[SevenNet-0 (machine-learned potential)] tetragonal Ge₄AsP₃ in I4mm, #107: elastic Debye temperature = 242.4 K
[HSE06] tetragonal Zn₂AuRu in P4/mmm, #123: elastic Debye temperature = 345.3 K